compound; space group; case; functional; remark; result
intermetallic RhAl; Pm-3m; Co diffusion via vacancies, substitutional on the Al site, paired with V_Al; optB86b-vdW on r2SCAN geometries; not checked against measurements; solute-vacancy binding energy (positive if they attract) -0.15 eV
Pca2_1 Hf0.5Zr0.5O2(001) ferroelectric capacitor with RuAl(110) top and bottom electrodes in short circuit; -; 8 cation planes thick, ordered alloy, CsCl-type RuAl strained to fit the film, abrupt single-domain model, polarization counted from cubic fluorite, with 1 O removed for each outermost cation at its top interface, polarized toward the top interface; r2SCAN+rVV10; the same calculation in HSE06 missed its lab check; "electron barrier (interface that the polarization points away from) 1.41 eV; electron barrier (interface that the polarization points toward) 0.34 eV; hole barrier (interface that the polarization points away from) 3.15 eV; hole barrier (interface that the polarization points toward) 4.22 eV"
Ru(0001), with a full layer of H in fcc hollows; -; "C atom (in a molecule with no bond to the surface; bonded to 3 H and C) of intact adsorbed HexSH, coverage 0.99 per nm²"; r2SCAN on r2SCAN+rVV10 geometries; the hole is probably overscreened in this small cell; "Bader charge of C (with the core hole, counting its charge) -1.09 e; adsorbate's gain of Bader electrons with the core hole (which overstates the charge transfer) 0.18"
amorphous In-Ga mixed oxide with a molar In-to-Ga ratio of 1:2; -; Ga atom (bonded to 4 O at 1.77 to 1.97 Å), pristine, quenched model 6; r²SCAN; "such values missed their lab check; a learned potential made the glass"; "quadrupole coupling C_Q of ⁷¹Ga -27.6 MHz; field-gradient asymmetry η 0.84"
gaseous WCl5(NMe3)⁻; -; triplet, anion of: pentachloro(trimethylamine)tungsten; ωB97M-V//ωB97X-D3(BJ); the singlet is spin-contaminated, so the true gap is probably about twice this; electronic energy of the singlet relative to the triplet 0.34 eV
amorphous In-Zn mixed oxide with a molar In-to-Zn ratio of 1:3; -; "In atom (neighbours O at 2.05, 2.13, 2.22, 2.23, 2.28 and 2.44 Å; nearest metal In at 3.20 Å; 2.62 Å from the defect) at interstitial H (charge +1; as a hydroxyl; nearest metals Zn at 2.4 Å, In at 2.5 Å, Zn at 2.5 Å, In at 2.6 Å and Zn at 3.0 Å)"; HSE06 on r2SCAN geometries; "such values missed their lab check, which had only other elements; a learned potential made the glass"; "quadrupole coupling C_Q of ¹¹⁵In 285 MHz; field-gradient asymmetry η 0.69"
bilayer of GaSe-type Ga2SSe (S-Ga-Ga-Se from the bottom) on GaS in AbbA AccA stacking; -; site letters run upward, cations lowercase and anions uppercase, layers constrained to equal in-plane lattice constants; rev-vdW-DF2; "not checked against measurements; sensitive to the choice of valence shells"; "energy relative to AbbA BaaB stacking 63.57 meV per unit cell; interlayer spacing between the facing atomic planes 3.741 Å"
wurtzite GaN; -; Si at the Ga position neighboring Sc at the Ga position, charge +1, C1 symmetry, local vibrational mode: the 6th highest of 7, in a phonon gap; r²SCAN; its lab check passed, but had no case like this; isotope shift of the harmonic wavenumber (³⁰Si in place of ²⁸Si at the defect's Si) -5.6 cm-1